Simulation summary

## product-side complex on the gas-phase ligand-exchange pathway from Al(C2H5)2Cl + Zn(C2H5)2 to Al(C2H5)3 + Zn(C2H5)Cl, singlet
ωB97M-V//ωB97X-D3(BJ) results
remark: not checked against measurements
enthalpy at 298 K relative to the separated reactants: -64.2 kJ/mol

## intermediate in the gas-phase ligand-exchange reaction Co(CH2CHCH2)(CO)3 + Al(C2H5)3 → Co(C2H5)(CO)3 + Al(CH2CHCH2)(C2H5)2, singlet, with both the old and the new bonds
PBE0-D3(BJ)//ωB97X-D3(BJ) results
remark: not checked against measurements
enthalpy at 298 K relative to the separated reactants: 38.8 kJ/mol

## the reactant complex of the gas-phase ligand exchange GaHF2 + BH3 → GaH2F + BH2F, singlet
ωB97M-V//ωB97X-D3(BJ) results
remark: not checked against measurements
enthalpy at 298 K relative to the separated reactants: -96.3 kJ/mol

## complex between the products TaBrF4 and HF of the gas-phase TaF5 + HBr protolysis, singlet
r²SCAN-D4//ωB97X-D3(BJ) results
remark: not checked against measurements
enthalpy at 298 K relative to the separated reactants: -0.6 kJ/mol

## gas-phase adduct of AlH(CH3)Cl with HCl preceding protonolysis to AlHCl2 and CH4, singlet
PW6B95-D3(BJ)//ωB97X-D3(BJ) results
remark: not checked against measurements
enthalpy at 298 K relative to the separated reactants: -28.2 kJ/mol

## the reactant complex of the gas-phase protolysis Ta(CH3O)2I3 + CH3OH → Ta(CH3O)3I2 + HI, singlet
r²SCAN-D4//ωB97X-D3(BJ) results
remark: not checked against measurements
enthalpy at 298 K relative to the separated reactants: -65.5 kJ/mol

## precursor complex for the gas-phase Al(CH3)2Cl + SiHCl → Al(SiHCl2)(CH3)2 insertion, singlet
PBE0-D3(BJ)//ωB97X-D3(BJ) results
remark: not checked against measurements
enthalpy at 298 K relative to the separated reactants: -114.2 kJ/mol

## initial complex of InHCl2 with AlH3 on the gas-phase ligand-exchange pathway to InH2Cl + AlH2Cl, singlet
PBE0-D3(BJ)//ωB97X-D3(BJ) results
remark: not checked against measurements
enthalpy at 298 K relative to the separated reactants: -84.6 kJ/mol

## reactant complex of the gas-phase ligand exchange MoOCl3 + Al(N(CH3)2)3 → MoO(N(CH3)2)Cl2 + Al(N(CH3)2)2Cl, doublet
PW6B95-D3(BJ)//ωB97X-D3(BJ) results
remark: not checked against measurements
enthalpy at 298 K relative to the separated reactants: -182.6 kJ/mol

## precursor complex for the gas-phase IrCl3 + SiCl2 → Ir(SiCl3)Cl2 insertion, triplet
ωB97M-V//ωB97X-D3(BJ) results
remark: not checked against measurements; strong spin-orbit coupling is left out
enthalpy at 298 K relative to the separated reactants: -197.1 kJ/mol

## product complex of the gas-phase silylation MoH2Cp2 + Si2Cl6 → MoH(SiCl3)Cp2 + SiHCl3, singlet
r²SCAN-D4//ωB97X-D3(BJ) results
remark: not checked against measurements
enthalpy at 298 K relative to the separated reactants: -92.8 kJ/mol

## pre-reactive complex in the gas-phase reaction of WBr5 with HN(CH3)2 forming W(N(CH3)2)Br4 and HBr, doublet
ωB97M-V//ωB97X-D3(BJ) results
remark: not checked against measurements; strong spin-orbit coupling is left out
enthalpy at 298 K relative to the separated reactants: -123.9 kJ/mol

## product-side complex on the gas-phase ligand-exchange pathway from InF3 + BCl3 to InClF2 + BCl2F, singlet
ωB97M-V//ωB97X-D3(BJ) results
remark: not checked against measurements
enthalpy at 298 K relative to the separated reactants: -198.6 kJ/mol

## product-side complex on the gas-phase ligand-exchange pathway from BBr3 + Al(CH3)2Cl to BBr2Cl + Al(CH3)2Br, singlet
r²SCAN-D4//ωB97X-D3(BJ) results
remark: not checked against measurements
enthalpy at 298 K relative to the separated reactants: -39.2 kJ/mol

## pre-reactive complex of the abstraction Pt(CH3)2(CO)2 + CH3 → Pt(CH2)(CH3)(CO)2 + CH4 in the gas phase, doublet
PBE0-D3(BJ)//ωB97X-D3(BJ) results
remark: not checked against measurements
enthalpy at 298 K relative to the separated reactants: -21.7 kJ/mol

## reactant complex of the gas-phase ligand exchange Ni(tmeda)Cl2 + AlI3 → Ni(tmeda)ClI + AlClI2, triplet; tmeda: tetramethylethylenediamine
r²SCAN-D4//ωB97X-D3(BJ) results
remark: not checked against measurements
enthalpy at 298 K relative to the separated reactants: -119.4 kJ/mol

## product complex of the gas-phase ligand exchange Ti(N(CH3)2)2Cl2 + Si2H6 → TiH(N(CH3)2)Cl2 + CH3N(CH3)SiH2SiH3, singlet
r²SCAN-D4//ωB97X-D3(BJ) results
remark: not checked against measurements
enthalpy at 298 K relative to the separated reactants: 41.7 kJ/mol

## product-side complex on the gas-phase ligand-exchange pathway from InH2Cl + AlH3 to InH3 + AlH2Cl, singlet
PBE0-D3(BJ)//ωB97X-D3(BJ) results
remark: not checked against measurements
enthalpy at 298 K relative to the separated reactants: -152.2 kJ/mol

## the reactant complex of the gas-phase ligand exchange Rh(C2H4)2(acac) + AlCl3 → Rh(C2H4)2Cl + Al(acac)Cl2, singlet; acac: acetylacetonate
PW6B95-D3(BJ)//ωB97X-D3(BJ) results
remark: not checked against measurements
enthalpy at 298 K relative to the separated reactants: -137.0 kJ/mol

## the reactant complex of the gas-phase abstraction Ru(CH2CHCHCH2)(PhEt) + NH2 → Ru(cyclo[C(CH2CH2)CHCHCHCHCH])(CH2CHCHCH2) + NH3, doublet; PhEt: ethylbenzene
PW6B95-D3(BJ)//ωB97X-D3(BJ) results
remark: not checked against measurements
enthalpy at 298 K relative to the separated reactants: -19.2 kJ/mol

## product complex of the gas-phase abstraction Ni(tmeda)Cl2 + F → Ni(CH3N(CH3)CH2CHN(CH3)CH3)Cl2 + HF, doublet; tmeda: tetramethylethylenediamine
PBE0-D3(BJ)//ωB97X-D3(BJ) results
remark: not checked against measurements; spin-contaminated
enthalpy at 298 K relative to the separated reactants: -250.8 kJ/mol

## the reactant complex of the gas-phase ligand exchange RuO(CH3)2F2 + Al(CH3)3 → RuO(CH3)3F + Al(CH3)2F, singlet
PBE0-D3(BJ)//ωB97X-D3(BJ) results
remark: not checked against measurements
enthalpy at 298 K relative to the separated reactants: -51.1 kJ/mol

## gas-phase adduct of RuH2(PF3)3 with SiH2Cl2 preceding oxidative addition to form RuH3(SiHCl2)(PF3)3, singlet
ωB97M-V//ωB97X-D3(BJ) results
remark: not checked against measurements
enthalpy at 298 K relative to the separated reactants: -76.3 kJ/mol

## product complex of the gas-phase protolysis Ir(EtCp)(CO)2 + HI → IrI(CO)2 + EtCpH, singlet; EtCpH: 1-ethylcyclopentadiene
PW6B95-D3(BJ)//ωB97X-D3(BJ) results
remark: not checked against measurements
enthalpy at 298 K relative to the separated reactants: -52.6 kJ/mol